Computed values

[LDA] CdMgO2 in R-3m: formation energy = -2.0 eV per atom
[PET-OMat-S (machine-learned potential)] InHfMg2 in P4/mmm: formation energy = -0.1 eV per atom
[r²SCAN] Al2VZr in I4/mmm: formation energy = -0.3 eV per atom
[RPA@r2SCAN] Sr2SeTe in P4/mmm: formation energy = -2.2 eV per atom
[r2SCAN+SOC] In2AuTi in P4/mmm: formation energy = -0.3 eV per atom
[LDA] Al3GaIn2P6 in P31m (remark: doubtful: it includes the strain energy of another functional's geometry): formation energy = -0.4 eV per atom
[MS2] Bi2PdLa in P4/nmm (remark: doubtful: it includes the strain energy of another functional's geometry): formation energy = -0.8 eV per atom
[r²SCAN] Al3Ga2N5 in Imm2: formation energy = -1.3 eV per atom
[MACE-MPA-0 (machine-learned potential)] CdHg4Se4Te in Cm: formation energy = -0.3 eV per atom
[RPA@r2SCAN] ZrHfAsP in R3m: formation energy = -1.3 eV per atom
[WC] YZrCu2 in Fm-3m: formation energy = -0.1 eV per atom
[LDA] Cu4AgTa in F-43m: formation energy = 0.1 eV per atom